Simulation summary

Mn6CAs2 (#162), at p = 10 GPa; mBEEF (remark: doubtful: the cell isn't fully relaxed); volume per atom: 11.6 Å^3/atom
tetragonal FeMnNiPt$_3$ (P4mm, no. 99), 2 GPa; r²SCAN (remark: not the ground state); volume per atom: 13.9 Å^3/atom
tetragonal Ag$_2$Al$_3$Co (P4/mmm, no. 123); SCAN+rVV10; volume per atom: 14.1 Å^3/atom
SbSeBr (P63mc); r2SCAN+D4; volume per atom: 30.2 Å^3/atom